With HSE06 ΔSCF on r2SCAN geometries, we obtain for Zr on Ga's site next to interstitial O in beta-Ga2O3 (space group C2/m) (charge -1, on the Ga site with 6 O at 1.94 to 2.07 Å, atom: Ga with 5 O at 1.89 to 1.91 Å, 1.9 Å from the defect) (remark: such values missed their lab check, which had only other elements) a Ga 2p core-level shift relative to the same site in the perfect crystal of -0.96 eV and a Ga 2p BE shift referenced to the mean over Ga sites in the pristine host of -0.92 eV.
With r2SCAN ΔSCF on HSE06 geometries, we obtain for a Ga atom (bonded to 4 O at 1.83 to 1.94 Å; 2.8 Å from the defect's centre; 4.4 Å into the amorphous InGaZn4O7 from the interface) at an O vacancy (charge +2; 2.7 Å into the amorphous InGaZn4O7 from the interface) in a stack of a-HfO$_{2}$ on a-InGaZn$_{4}$O$_{7}$ (remark: atoms' shifts narrowly missed their lab check; one small model of the interface; includes a wider rearrangement of the stack) a Ga 2p chemical shift from the average binding energy in the bulk-like region of the amorphous InGaZn$_{4}$O$_{7}$ in the absence of the defect of 0.20 eV.
Calculations on interstitial Rh (Rh$_\text{i}$) in wurtzite GaN (charge +3, atom: Ga with 4 N at 1.81 to 2.07 Å and 1 Rh at 2.32 Å, 2.3 Å from the defect) with r2SCAN ΔSCF (remark: such values missed their lab check, which had only other elements) yield a Ga 2p XPS chemical shift relative to the defect-free host of 1.92 eV, an initial-state term of ΔE$_{B}$(Ga 2p) (defective minus perfect crystal) of 2.07 eV and a final-state contribution to the Ga 2p core-level shift relative to the perfect crystal of -0.15 eV.
With r2SCAN ΔSCF, we obtain for a Ga atom (neighbours O at 1.81, 1.82 and 1.89 Å; H at 1.65 Å; nearest metal In at 3.30 Å; 1.65 Å from the defect) at an O vacancy holding two H (charge 0; as two H on metals; the missing O was bonded to 2 In and 1 Ga; nearest metals Ga at 1.9 Å, In at 2.0 Å, In at 2.1 Å, In at 3.4 Å and In at 3.8 Å) in amorphous In-Ga oxide (In:Ga = 2:1) (remark: not checked against measurements; a learned potential made the glass; the structure isn't a minimum in HSE06; includes a lasting rearrangement of the glass) a core-electron binding energy shift ΔCEBE of Ga 2p from the Ga mean in the defect-free film of -0.14 eV.
With r2SCAN ΔSCF on HSE06 geometries, we obtain for a Ga atom (bonded to 5 O at 1.79 to 2.16 Å; 2.7 Å from the defect's centre; 4.7 Å into the amorphous InGaZnO4 from the interface) at an O vacancy with added N (charge +5; 2.8 Å into the amorphous InGaZnO4 from the interface) in a stack of model 2 of the amorphous SiO$_{2}$/amorphous InGaZnO$_{4}$ heterostructure (remark: atoms' shifts narrowly missed their lab check; one small model of the interface; includes a wider rearrangement of the stack; an unsure alignment; atoms move off their sites; the defect has rebonded away from its first site) a Ga 2p BE shift vs. the same atom without the defect of 1.03 eV.
With PBEsol ΔSCF on HSE06 geometries, we obtain for a Ga atom (bonded to 3 O at 1.89 to 1.92 Å and 1 In at 2.71 Å; 1.8 Å from the defect's centre; 1.2 Å into the amorphous In3GaZn2O8 from the interface) at an O vacancy (charge 0; 1.1 Å into the amorphous In3GaZn2O8 from the interface) in a stack of a-Al$_{2}$O$_{3}$ on a-In$_{3}$GaZn$_{2}$O$_{8}$ (remark: atoms' shifts narrowly missed their lab check; one small model of the interface; includes a wider rearrangement of the stack; atoms move off their sites) a Ga 2p BE shift vs. the same atom without the defect of -0.48 eV, an initial-state part of the defect-induced Ga 2p BE shift (same atom, with vs. without the defect) of 0.18 eV and a contribution of final-state screening to the gallium 2p XPS shift compared with the same atom without the defect of -0.66 eV.
Calculations on a Ga atom (bonded to 3 N at 1.97 to 2.02 Å; 1.9 Å from the defect's centre; 3.4 Å into the Al0.25Ga0.75N from the interface at the Ga face (0001) of Al0.25Ga0.75N) at an N vacancy (charge 0; spin moment 1 μB; 4.0 Å into the Al0.25Ga0.75N from the interface at the Ga face (0001) of Al0.25Ga0.75N) in a stack of Al$_{0.25}$Ga$_{0.75}$N(0001) with an overlayer of Al$_{2}$O$_{3}$ with HSE06 ΔSCF (remark: atoms' shifts narrowly missed their lab check; one small model of the interface; the glass has partly ordered; the mean of any spin-split line) yield a Ga 2p BE shift vs. the same atom without the defect of -0.39 eV.
With HSE06 ΔSCF on r2SCAN geometries, we obtain for a Ga atom (neighbours O at 1.82, 1.86 and 1.91 Å; H at 1.61 Å; nearest metal Ga at 3.06 Å; 1.61 Å from the defect) at an O vacancy with one H 3.6 Å away (charge -1; as H on metal; the missing O was bonded to 2 Ga and 1 Zn; the metals nearest to the vacant site are Ga at 1.5 Å, Ga at 1.6 Å, Zn at 2.1 Å, Ga at 3.2 Å and Ga at 3.2 Å) in amorphous Ga-Zn oxide (Ga:Zn = 2:1) (remark: not checked against measurements; a learned potential made the glass; metals trap two of the electrons; includes a lasting rearrangement of the glass; without the cell's charged background, about 0.2 eV higher per unit of positive charge) a core-electron binding energy shift ΔCEBE of Ga 2p from the Ga mean in the defect-free film of 0.17 eV.
With r2SCAN ΔSCF, we obtain for a Ga atom (with a share of the trapped electrons; neighbours O at 1.82, 1.86 and 1.91 Å; nearest metal In at 2.63 Å; 1.71 Å from the defect) at an O vacancy (charge 0; the missing O was bonded to 2 In and 1 Ga; nearest metals In at 1.5 Å, Ga at 1.7 Å, Zn at 2.5 Å, In at 2.7 Å and Ga at 3.0 Å) in low-density amorphous structure of InGaZnO$_{4}$ at 4.75 grams per cubic centimetre (remark: not checked against measurements; a learned potential made the glass; includes a lasting rearrangement of the glass) a core-electron binding energy shift ΔCEBE of Ga 2p from the Ga mean in the defect-free film of -0.29 eV.
With r2SCAN ΔSCF, we obtain for a Ga atom (with a share of the trapped electrons; neighbours O at 1.88, 1.89 and 1.89 Å; nearest metal In at 2.75 Å; 1.5 Å from the defect) at an O vacancy (charge 0; the missing O was bonded to 2 In and 1 Ga; nearest metals Ga at 1.5 Å, In at 1.6 Å, In at 2.3 Å, In at 3.2 Å and In at 3.5 Å) in a-In–Ga–Zn–O with cation ratio In:Ga:Zn = 10:1:1 (remark: not checked against measurements; a learned potential made the glass) a core-electron binding energy shift ΔCEBE of Ga 2p from the Ga mean in the defect-free film of 0.05 eV.
Calculations on a Ga atom (neighbours O at 1.90, 1.92, 1.94 and 2.05 Å; H at 1.60 Å; nearest metal Ga at 2.80 Å; 1.6 Å from the defect) at two interstitial H from a split H2 (charge 0; as one H on metal and a hydroxyl; the metals nearest to either H are Ga at 1.6 Å, Ga at 2.4 Å, Ga at 2.5 Å, Zn at 2.8 Å and Ga at 3.0 Å) in Ga-Zn-O in the amorphous phase (Ga:Zn at. ratio 5:1) with LAK ΔSCF on r2SCAN geometries (remark: not checked against measurements; a learned potential made the glass) yield a core-electron binding energy shift ΔCEBE of Ga 2p from the Ga mean in the defect-free film of -0.50 eV.
With HSE06 ΔSCF on r2SCAN geometries, we obtain for a Ga atom (with a share of the trapped electrons; neighbours O at 1.91, 1.93 and 1.97 Å; nearest metal Zn at 2.56 Å; 3.16 Å from the defect) at interstitial H (charge -1; as a hydroxyl; nearest metals Ga at 2.4 Å, Ga at 2.6 Å, Zn at 2.7 Å, Ga at 2.8 Å and In at 3.0 Å) in a-In–Ga–Zn–O with cation ratio In:Ga:Zn = 1:4:1 (remark: not checked against measurements; a learned potential made the glass; it may ionize in a larger cell; metals trap two of the electrons, and in HSE06 such forms are almost never as stable as charge +1; without the cell's charged background, about 0.2 eV higher per unit of positive charge) a core-electron binding energy shift ΔCEBE of Ga 2p from the Ga mean in the defect-free film of -1.24 eV.